Computed values

Formula & Symmetry & System & Method & Remark & Result \\
\hline
Nb$_{2}$Mo$_{3}$ & #123 & v$_\text{Mo}^{0}$ defect (site 4 of 4), 40 atoms/cell & r2SCAN & - & density of states N(E) averaged over approximately E$_{F}$ ± 0.4 eV 0.663 states/eV per atom \\
Cd$_{3}$ZnSTe$_{3}$(11-20) & #160 & film 4.4 angstroms in thickness & PBEsol & - & computed VBM–CBM gap 2.09 eV \\
MgIr$_{8}$(100) & #139 & film 8.2 angstroms in thickness & HSEsol & doubtful: it includes the strain energy of another functional's geometry & surface formation energy 3.45 J m-2 \\
CaCu2GeSe4 & I-42m & (100) surface, 15.2 Å film & r2SCAN & - & CBM depth below vacuum 3.89 eV \\
W$_{4}$MoS$_{6}$Te$_{4}$ & #8 & - & PET-MAD-S 1.6+D3(BJ) (machine-learned potential) & - & formation enthalpy -0.64 eV/atom \\
SrMg$_{2}$Ag$_{4}$ & #139 & - & PET-OMAD-S (machine-learned potential) & without LO-TO splitting & maximum zone-center phonon frequency (no LO-TO splitting) 351 cm-1 \\
Ba$_{2}$ZrTiO$_{6}$ & #225 & - & PBEsol & - & low-frequency dielectric constant 101.2 \\
CrClBr$_{2}$ & #12 & - & rev-vdW-DF2 & - & formation enthalpy -1.11 eV/atom \\